Calculated properties

Task: estimate the rev-vdW-DF2 result for gaseous Al(C14H26N3)(Me)2 (C14H26N3 has SMILES CC(C)(C)NCc1ccc(CNC(C)(C)C)[n-]1) (from the crystal with space group P-1, 2 formula units per primitive cell).
Answer: dipole moment 1.60 D, average Al–N bond length 2.129 Å and average Al–C bond length 1.987 Å